Computed values

WC gives CdMgSeTe (space group Pmn2₁) (on the lattice of HgMgSeTe) a calculated bandgap of 0.91 eV.
r²SCAN-L predicts that Ga₃Ge₂ (space group R3̄m) has a DOS near EF (about ±0.2 eV) of 0.386 states/eV per atom.
DFT-PBEsol predicts that Sc2CoAl4Ge2 (space group I4/mmm) (-3.6% biaxial strain in the (100) plane, other dimensions held) has a calculated bandgap of 0.00 eV.
DFT-r2SCAN gives La₂ScAlSe₆ (space group Fm3̄m) a calculated lowest direct band-gap energy E_dir of 1.122 eV.
optB86b-vdW gives Cu3Al5 (space group C2/m) a DOS near EF (about ±0.2 eV) of 0.323 states/eV per atom.
DFT-r2SCAN gives BaSrAg2P2 (space group P-3m1) a length of lattice vector a of 4.452 Å, a c-axis length of 8.633 Å, a ρ of 5.633 g/cm3 and an average nearest-neighbor distance of 2.829 Å.
rVV10 predicts that Ti₂HfMoSe₈ (space group Cm) has an E_f of -0.85 eV per atom.
DFT-PBEsol gives Zn₄InAlO₇ (space group P6₃/mmc) an E_f of -1.81 eV per atom.